Simulation summary

r²SCAN predicts that an In dangling bond (backed by two P and one O) with added H near the interface of Al2O3 on In-terminated InP(001) (0.4 Å into the InP from interface 1, the upper cation-terminated (001) face of InP against Al2O3) (remark: one site in one model; includes a wider rearrangement of the stack; a lower structure may be missing; not checked against measurements) has a binding energy (positive if bound) relative to interstitial H 9.1 Å into the InP (Fermi level at the VBM of InP) of -0.09 eV and a binding energy (positive if bound) relative to interstitial H 9.1 Å into the InP (Fermi level at mid-gap of InP) of 0.91 eV. PBE0-D3(BJ)/SMD//B3LYP-D4 with no outer waters predicts that the aqueous conversion of [La(C2H3O2)(H2O)8]²⁺ (tricapped trigonal prismatic, singlet, ligand bound by 1 carboxyl O) to [La(C2H3O2)(H2O)7]²⁺ (dodecahedral, singlet, ligand bound by 1 carboxyl O) (balanced by liquid water; ligand, in any protonation state: acetate) (remark: not checked against measurements) has a standard ΔG at 25 °C of 1.6 kJ/mol. scalar-relativistic MP2 gives a system of two uncharged He atoms in free space (state: lowest found, energy reference: free atoms) (remark: the same calculation in r2SCAN missed its lab check on noble gases' repulsion below 80 eV) an interaction energy ΔE$_{int}$ at 2.2 Å of 0.018 eV. r2SCAN+rVV10 gives the 180° DW on (31$\bar{4}$0) in wurtzite-type MgTe (IDB* model, kink interval 3½ cells, step mechanism: kink motion, biaxial strain (in the plane perpendicular to the polarization axis): +3%) (remark: this method missed its lab check) an expansion normal to the domain wall of 8 pm. r²SCAN predicts that Mg on Zr's site in ZrSiO4 in I41/amd has a no. of unpaired e⁻ (charge 0) of 0.0, a no. of unpaired e⁻ (charge -1) of 1 and a no. of unpaired e⁻ (charge -2) of 0.0. ωB97M-V/SMD//B3LYP-D4 predicts that the aqueous cleavage of the Si-H bond of Si(OSiH3)(SiH3)(OH)-H (a cluster model of silicon with oxygen) by water (3 further explicit waters, in pure water, associative path) (remark: this method missed its lab check) has a gas-phase electronic component of the free-energy barrier at 25 °C of 35.5 kJ/mol, a solvation part of ΔG$_{act}$ (continuum model, T = 25 °C) of 12.4 kJ/mol, a vibrational zero-point term in the activation Gibbs energy at T = 25 °C of -2.1 kJ/mol, a thermal enthalpy term ΔH‡_therm of the Gibbs energy of activation at 25 °C of -4.0 kJ/mol and a -TΔS term in the Gibbs free energy barrier at 25 °C of 51.8 kJ/mol. r²SCAN gives sulfur substituted for silicon at the coincidence interface between silicon-terminated CoSi$_{2}$(111) and ruthenium (0001) (one solute per 0.86 nm² of interface, lattice-matched at 7:13 surface cells with a 5.2° twist, mismatch strain of 2% and 2% taken up by Ru) (remark: not checked against measurements; an idealized interface, with no sites tried inside the Ru; the conductor would break within itself first) an E$_{seg}$^FS, substitutional solute from bulk CoSi$_{2}$ to the CoSi$_{2}$ fracture surface (negative = bound) of -2.02 eV. scalar-relativistic r2SCAN predicts that an isolated pair of neutral Kr and Nb atoms (lowest electronic state found, relative to the separate atoms) (remark: not checked against measurements) has an interaction energy ΔE$_{int}$ at 1.3 Å of 59.97 eV, an interaction energy ΔE$_{int}$ at 1.4 Å of 40.95 eV, an interaction energy ΔE$_{int}$ at 1.5 Å of 28.08 eV, an interaction energy ΔE$_{int}$ at 1.6 Å of 19.17 eV, an interaction energy ΔE$_{int}$ at 1.8 Å of 8.722 eV and an interaction energy ΔE$_{int}$ at 2 Å of 3.744 eV. PBE0-D3(BJ) on r2SCAN+rVV10 geometries predicts that one N2 molecule in vitreous SiO$_{2}$ (remark: not checked against measurements; a learned potential made the glass) has a solution energy at the most stable site (relative to the free gas, negative if bound, median of 5 cells) of -0.27 eV. harmonic transition-state theory on r2SCAN+rVV10//rev-vdW-DF2 gives the reaction W((CH3)3CN)2(CH3NCH2)(N(CH3)2)* → W((CH3)3CN)2(N(CH3)2)* + CH3NCH2* on Si-terminated tetragonal WSi2(112) (remark: the same calculation in rev-vdW-DF2 missed its lab check on barriers; the barrier may be too low, as DFT didn't follow the whole path) a base-10 logarithm of the forward reaction rate constant in s⁻¹ at 200 °C of 7.8, a base-10 logarithm of the forward reaction rate constant in s⁻¹ at 300 °C of 8.8 and a base-10 logarithm of the forward reaction rate constant in s⁻¹ at 400 °C of 9.5. r2SCAN+rVV10 predicts that one Mo atom on free-standing monolayer 1H-MoS2 with one S vacancy in the upper face, at 4% biaxial tension (where it lands from above, in a periodic sheet of 80 atoms) has a HOMO level, with the atom-side vacuum level as zero of -5.65 eV and a LUMO energy relative to the vacuum level on the atom's side of -5.07 eV. RPBE//r2SCAN+rVV10 gives the removal of one surface atom as SiBr(g) on Si(100) slab with HBr uptake of 3.4 molecules per square nanometre, built from the bare p(2×2) surface with buckled dimers (surface unit cell of 1.18 nm²) (remark: not checked against measurements; an upper bound) a lowest removal energy found among the sites, with any ligands supplied by the surface of 5.29 eV. r2SCAN+rVV10 predicts that the antipolar Pbca phase of Hf$_{0.5}$Zr$_{0.5}$O$_{2}$ with Ni substituted on 9.38% of the cation sites and 4.69% of the O sites vacant for charge compensation (0 GPa, Zr$_{15}$Hf$_{14}$Ni$_{3}$O$_{61}$ quasirandom supercell, single configuration) (remark: not checked against measurements; an electronic state is unsure) has a computed E$_{gap}$ (counting any defect levels) of 1.47 eV. GGA-PBEsol predicts that a tetragonal (P42/nmc) HfO$_{2}$ supercell with 6.25 Sr atoms per 100 cation sites and 3.12 compensating vacancies per 100 O sites, with the dopants filling consecutive cation planes stacked along [001] of the polar phase (fully relaxed Hf$_{30}$Sr$_{2}$O$_{62}$ supercell) (remark: not checked against measurements; the tetragonal cell is distorted, and is tetragonal only on average) has an orientationally averaged ε$_{∞}$ of 5.03. B2GP-PLYP-D3(BJ)//ωB97X-D3(BJ) gives the gas-phase dissociation TiCl3(OtBu) → TiCl2(OtBu) + Cl (remark: not checked against measurements) an energy required to break the bond at T = 0 K of 4.19 eV. r2SCAN+rVV10 predicts that vacancy-compensated La-doped Pca2₁ ZrO$_{2}$, La on 6.25% of cation sites and vacancies on 1.56% of O sites ((111)-oriented film at +2% biaxial strain, single Zr$_{30}$La$_{2}$O$_{63}$ special quasirandom structure) (remark: not checked against measurements) has a lattice parameter a of 5.343 Å, a unit-cell dimension along the b axis of 5.129 Å and a cell parameter c of 5.160 Å. r2SCAN+rVV10//PBE0-D3(BJ) predicts that the gas-phase reaction WOF → WO + F (remark: spin-orbit coupling is treated only roughly; a ground state's spin is unsure) has a ΔH_298K of reaction of 614.8 kJ/mol. ωB97M-V without VV10//ωB97X-D3(BJ) gives gaseous Ni(MeCp)H (name: hydrido(methylcyclopentadienyl)nickel) (remark: not checked against measurements) an orientationally averaged static electronic polarizability of 13.9 Å3. RPBE//rev-vdW-DF2 predicts that the reaction Rh(CH3CH(CH2)CH3)F3* → Rh(CH3CH(CH2)CH3)F2* + F* on Al/Rh-terminated RhAl(110) (remark: this method puts whole depositions too far uphill) has a reaction energy with each species adsorbed separately of -0.42 eV. HISS gives near-interface Si_In after H addition in a stack of amorphous Al$_{2}$O$_{3}$ on (001)-oriented bixbyite In$_{2}$O$_{3}$ (in bixbyite In$_{2}$O$_{3}$, 3.7 Å from interface 1) (remark: one site in one model; shallow levels aren't counted) an equilibrium charge state at any Fermi energy within the band gap of bixbyite-phase In$_{2}$O$_{3}$ of 2 e. RPBE gives Al diffusion along the coincidence interface of Cu(111) with N-terminated WC-type TaN(0001) (4:3 coincidence cell, rotation angle 30°, TaN strained by -0.6% and -0.6%) (remark: the same calculation in r2SCAN missed its lab check; an idealized interface) a ΔE for moving the solute from its most stable bulk Cu site to the segregation site (negative = downhill) of -0.57 eV. CCSD(T)//ωB97X-D3(BJ) predicts that the gas-phase ligand exchange AlH(CH3)2 + SiH3N(CH3)2 → AlH(N(CH3)2)(CH3) + SiH3CH3 (remark: not checked against measurements) has a 298 K reaction enthalpy of -52.3 kJ/mol. ωB97M-V/SMD//B3LYP-D4 predicts that Si–Ge bond oxidation in Si(SiH$_{3}$)$_{2}$(OH)-GeH$_{3}$ (SiGe model cluster) by aqueous HO$_{2}$⁻ (3 additional explicit water molecules, 1 M etchant, stepwise oxidation) (remark: this method missed its lab check) has a ΔG of the reactant complex vs. separated reactants (25 °C) of 20.5 kJ/mol, a ΔG(INT) vs. separated reactants (adduct, 25 °C) of -5.8 kJ/mol, a ΔG‡ of TS2 measured from the separated reactants at 25 °C (Ge–O formation with Si–Ge and O–O scission and H transfer) of 16.8 kJ/mol and a Gibbs free energy of the product complex relative to the separated reactants at 25 °C of -445.3 kJ/mol. RPBE//rev-vdW-DF2 gives CH$_{3}$O-covered Ru(10$\bar{1}$1) (0.93 nm² surface supercell) (remark: the surface itself rearranges) an average formation energy per adsorbate at a coverage of 13.0 nm⁻², relative to gas-phase CH$_{4}$, H$_{2}$O and H$_{2}$ of 2.47 eV.